ZnHg2TeSSe in P2_1 by PET-MAD-S 1.6 (machine-learned potential) -> enthalpy of formation -0.4 eV per atom
ScSBr in C2/m by HSE06+D3(BJ) -> computed E$_g$ (direct) 3.775 eV
HfZr2S4Se2 in P-3m1 by BEEF-vdW -> enthalpy of formation -1.5 eV per atom
ScGaN$_2$ in Cm, No. 8, uniaxial strain ε = +1% along [010] by PBEsol -> total energy per atom referenced to zero strain 0.710 meV per atom, applied uniaxial stress (σ > 0 for tension) 1.833 GPa
Zn$_5$Se$_4$Te in I$\bar{4}$m2, No. 119 by HSE06 -> a 4.100 Å, unit-cell edge length c 28.88 Å, density ρ 5.270 g/cm³, avg. NN distance r$_{NN}$ 2.495 Å, shortest Te nearest-neighbour distance 2.615 Å, longest Te–neighbour distance in the first coordination sphere 2.615 Å
Cd3AsBr3 in Pm by OFR2 -> atomic volume 32 Å3/atom
TaB in Cmcm, No. 63, sheared by +4.5% between the [100] and [010] axes by HSE06 -> lowest optical phonon frequency at Γ (imaginary shown as negative) 165.0 1/cm
In$_2$Ga$_3$As$_4$Sb in R3m, No. 160, ε$_{biax}$ = -1% in the (0001) plane by PET-OMAD-S (machine-learned potential) -> total energy per atom referenced to zero strain 1.687 meV per atom, mean biaxial stress (tension positive) -1.079 GPa
CuPS$_4$ in P$\bar{1}$, No. 2 by LDA -> directional harmonic mean hole mass ⟨1/m$_h$*⟩⁻¹ 1.282 m₀
Cu10InSn in C2/m by MACE-MPA-0 (machine-learned potential) -> polycrystalline shear wave velocity 1.959 km/s, Debye temperature from elastic wave velocities 275.4 K
CaNi$_4$O$_8$ in R$\bar{3}$m, No. 166, (0001) biaxial strain, ε$_∥$ = +1.5%, ε$_⊥$ = 0 by r2SCAN -> magnetic moment per atom 0.2 μB per atom
NaHgSb in P4/nmm by PBEsol -> compression modulus 30 GPa
Pt$_2$CdAl in P4/mmm, No. 123 by PBEsol -> enthalpy of formation -0.7 eV per atom
C$_4$O$_6$ in P2$_1$/c, No. 14 by r2SCAN+D3(BJ) -> b 5.791 Å, density ρ 2.156 g/cm³, avg. NN distance r$_{NN}$ 1.278 Å, conventional unit cell angle β 117.7 degrees, shortest O nearest-neighbour distance 1.188 Å, longest O–neighbour distance in the first coordination sphere 1.389 Å
Na$_2$PbCdCl$_6$ in R3, No. 146, +1.5% axial strain along [1$\bar{1}$00] at fixed cross-section by r2SCAN -> static dielectric constant κ 10
LaNi$_3$Cu$_2$ in P6/mmm, No. 191, (0001) biaxial strain, ε$_∥$ = +2.4%, ε$_⊥$ = 0 by HSE06 -> lowest optical phonon frequency at Γ (imaginary shown as negative) 34.87 1/cm
Mg2SiGeAs4 in I-4 by LDA -> directional harmonic mean hole mass ⟨1/m$_h$*⟩⁻¹ 0.203 m₀, shear modulus (VRH average) 27.37 GPa, aggregate Young's modulus Y (VRH) 71.70 GPa, maximum zone-centre phonon frequency ω$_{max}$ of the modelled cell 386.1 1/cm, mixing energy relative to MgSiAs$_2$ and MgGeAs$_2$ in the I$\bar{4}$2d structure -0.414 meV per atom, VRH Poisson's ratio 0.310
Nb in Im-3m, +1.5% uniaxial strain along [001] by r2SCAN -> density ρ 8.527 g/cm³, avg. NN distance r$_{NN}$ 2.865 Å, shortest Nb nearest-neighbour distance 2.865 Å, longest Nb–neighbour distance in the first coordination sphere 2.865 Å, mean transverse normal strain -0.497 % [lab value: unstrained Nb (Im-3m): density = 8.57 g/cm³ (at STP)]
Mg$_3$Cd$_2$ZnTe$_6$ in P$\bar{4}$m2, No. 115 by r2SCAN -> enthalpy of formation -0.8 eV per atom
Al$_4$PAs$_2$Sb in R3m, No. 160, under 6 GPa pressure by r2SCAN -> a 3.966 Å, unit-cell edge length c 39.04 Å, density ρ 3.846 g/cm³, avg. NN distance r$_{NN}$ 2.396 Å, shortest As nearest-neighbour distance 2.397 Å, longest As–neighbour distance in the first coordination sphere 2.419 Å
Cu$_2$CdSiO$_4$ in C2/m, No. 12 by PBE0 -> computed band gap 2.8 eV
CdZn$_3$W$_4$O$_{16}$ in P2, No. 3 by PBEsol (remark: without LO-TO splitting) -> highest-frequency Γ mode without LO–TO splitting 879 1/cm
Ga$_2$AlBSb$_4$ in R3m, No. 160 by PBEsol -> compression modulus 59 GPa
HfZrS$_4$ in P$\bar{3}$m1, No. 164 by HSE06+D3(BJ) -> computed E$_g$ (direct) 2.417 eV